r2SCAN-D4//ωB97X-D3(BJ) predicts that the gas-phase dissociative electron attachment e⁻ + BMe(OH)2 → B(OH)2⁻ + CH3 (remark: not checked against measurements) has a thermodynamic threshold energy at 0 K of 3.87 eV.

PBEsol ΔSCF on r2SCAN+rVV10 geometries gives an N atom (in C2H11AlHfN3; bonded to 2 H, Al and Hf) of the adsorbed product of the step Hf-N-H* + AlMe3 → Hf-N-AlMe2* + CH4 (earlier: HfCl4 binds at N-H and loses Cl as HCl, then NH3 replaces the grafted group's Cl with NH2, releasing HCl (three times)) on β-Si3N4 (0001) with surface densities of 6.0 nm⁻² for NH2 and 6.0 nm⁻² for NH (adsorption density 0.67 nm⁻²) (remark: not checked against measurements; the product may have lower forms) a N 1s XPS peak shift in binding energy, referenced to N with 3 bonded H neighbours in NH3 vapour of -3.62 eV.

harmonic transition-state theory on r2SCAN+rVV10//rev-vdW-DF2 gives the reaction Zr(N(CH3)2)(Cp)* → Zr(Cp)* + N(CH3)2* on Si-terminated ZrSi2(021) (axes c < a < b) (remark: the same calculation in rev-vdW-DF2 missed its lab check on barriers) a log10(kf/s⁻¹) at 200 °C of 9.9, a log10(kf/s⁻¹) at 300 °C of 10.5, a log10(kf/s⁻¹) at 400 °C of 10.9 and a 300 °C reverse rate constant per site at unit coverages, log10(k/s⁻¹) of 3.4.

ωB97M(2)//PBE0-D3(BJ) predicts that the gas-phase reaction SnMe(NH2)3 → Sn(NH2)3 + Me has a bond-breaking enthalpy at 298 K of 280.4 kJ/mol.

r2SCAN on r2SCAN+rVV10 geometries gives a surface Mo atom (bonded to 10 Mo, and to O of the adsorbate; 0.1 Å above the adsorbate-free surface's top heavy atom; one of 2 alike) beside intact adsorbed tricarbonyl(2,3-dimethylbutadiene)ruthenium on bare Mo(110) (coverage 0.89 per nm²) (remark: at best metastable, as a reacted form is lower) a ground-state Bader charge of Mo of 0.20 e and a Bader charge on core-ionised Mo, counting the hole's positive charge of -0.22 e.

r2SCAN on r2SCAN+rVV10 geometries predicts that an m-Hf0.5Zr0.5O2 (-101) slab in vacuum (P21/c, 10 cation layers) (Hf planes alternating with Zr planes, no capping or adsorbates) (remark: not checked against measurements) has a surface energy per unit area (mean of both faces) of 1.5 J/m2, an excess energy over the monoclinic bulk crystal (space group P21/c) of 333.4 meV per cation and an absolute difference in E_vac between the top and bottom surfaces of 0.01 eV.

r2SCAN ΔSCF on r2SCAN+rVV10 geometries gives an In atom (bonded to H and 3 Cl) of intact adsorbed InCl3 on hydrogen-passivated Si(100)-2×1 surface with a single H on every dimer atom (adsorption density 0.85 nm⁻²) (remark: not checked against measurements; at best metastable, as a reacted form is lower; less sure, as electrons probably drifted into a level that the hole pulls down) an In 3d5/2 XPS peak shift in binding energy, referenced to In with 3 bonded Cl neighbours in InCl3 vapour of -2.76 eV and an In 3d5/2 final-state shift (screening part only) vs. In bonded to 3 Cl in InCl3(g) of -1.84 eV.

HSE06 gives one added water molecule (whole or as two hydroxyls) in amorphous Ga-Zn oxide (Ga:Zn = 5:1) (at a site beside a void where it rests at charge 0 as two hydroxyls, with O bonded to Ga at 1.93 Å, Ga at 2.11 Å, Ga at 2.11 Å, and O bonded to Ga at 1.93 Å, Ga at 1.97 Å, Fermi level at the conduction band minimum, against water vapour) (remark: a learned potential made the glass; not checked against measurements, and a related check on crystals missed; without dispersion; one site in one model) an energy required to form the defect in charge state 0 of -0.49 eV.